DFT results

Task: estimate the WC result for chalcopyrite zinc germanium arsenide.
Answer: C44 50.91 GPa, Poisson's ratio (Voigt–Reuss–Hill average) 0.277, longitudinal wave speed cL in a polycrystal 4.906 km/s, isotropic aggregate VS 2.725 km/s and Debye temperature (elastic) 318.7 K
In the lab, it shows a transverse speed of sound of 2.73 km/s and a Debye temperature of 263 K (from elastic constants).

Task: estimate the r²SCAN result for Li3Mn5Ag4O12 (C2/m).
Answer: magnetization M 0.17 μB/atom

Task: estimate the LDA result for B4 Co3 Fe5 (Cm, No. 8) (under biaxial strain of -2.4% in the (010) plane, other dimensions fixed).
Answer: mean nearest-neighbour (NN) spacing 2.049 Å, shortest bond length from Co to its first coordination sphere 2.054 Å and distance from Co to its farthest first-shell neighbor 2.585 Å

Task: estimate the WC result for Ru2CO (P-6m2).
Answer: density of states N(E) averaged over approximately EF ± 0.2 eV 0.876 states/eV per atom